Calculated properties

Calculations on Cs2PbSnI6 (cesium lead tin iodide) (P4/m, No. 83) (2 GPa) with LDA (remark: doubtful: the gap is so narrow that the bands may be inverted) yield a conduction-band effective mass of 0.07 m0.
With SCAN, we obtain for In3Ga2AlAs6 (Cm) (remark: doubtful: the gap is so narrow that the bands may be inverted) a conduction-band effective mass of 0.02 m0.